{"formula": "NaBBr4", "sg": "Cmcm", "xc": "DFT (PBEsol)", "volume [Å³/atom]": 30.3}
{"formula": "AgPbSeF", "sg": "P4/nmm", "case": "+1% biaxial strain in the (001) plane", "xc": "PET-OMAD-S (machine-learned potential)", "volume [Å³/atom]": 19.6}